| Crystal | Case | expt. | Theory | Calculated band gap [eV] |
|---|---|---|---|---|
| sphalerite (zinc sulphide) | +2% biaxial strain in the (001) plane, other dimensions held | unstrained ZnS (β, F-43m): band gap = 3.6 eV (0 K) | GLLB-SC | 3.48 |